Calculated properties

- Ga2Al2B3As7 in I-4m2, at 5 GPa: GGA-PBEsol direction-averaged hole mass m_h (harmonic mean) 0.202 m₀
- diamond (carbon), at 4 GPa: LDA direction-averaged hole mass m_h (harmonic mean) 0.346 m₀ [experiment: C (diamond, Fd-3m) at ambient pressure: hole mass 1.1 m_e (300 K)]